Simulation summary

Ga2IrLaPd (P4/nmm) / DFT-HSE06 (remark: doubtful: it includes the strain energy of another functional's geometry) / heat of formation -0.90 eV atom⁻¹
HgLaPd2Zn (F222) / DFT-HSE06 / DOS within ~0.4 eV of EF 0.438 states/eV per atom / mixing energy relative to LaPd2Zn2 and LaPd2Hg2 in the I4/mmm structure 13.97 meV/atom